Compound	System	Theory	Remark	Contrib. of named motion to band [%]
a-SiO2 with 4.1 surface OH sites per nm²	band of the O-C stretch of CH3 bonded to O (mixed with the antisymmetric Si-O stretch of O bonded to two Si; the lower in wavenumber of 2 such; one mode per cell) at the reacting site after the step O-H* + SiPh(OMe)3 → O-SiPh(OMe)2* + MeOH, 1.5 nm² cell	r2SCAN+rVV10	one small patch, and a learned potential made the glass; the product may have lower forms	45